Calculated properties

We ran DFT-r2SCAN on the (110) surface of Y4ScCu5 (P4/mmm) (7.2 Å film) (remark: doubtful) and found that its density of states within about 0.2 eV of the Fermi energy is 0.797 states/eV per atom.
When AuO (#15) is calculated with DFT-r2SCAN, the density of states within about 0.2 eV of the Fermi energy is 0.185 states/eV per atom.
We ran DFT-HSE06 on a (11-20) slab of Al2NiPtTi2 (#187) (8.7 Å thick) and found that its density of states within about 0.2 eV of the Fermi energy is 0.642 states/eV per atom.
When Pt4In (I4/m) is calculated with DFT-HSE06, the density of states within about 0.2 eV of the Fermi energy is 0.604 states/eV per atom.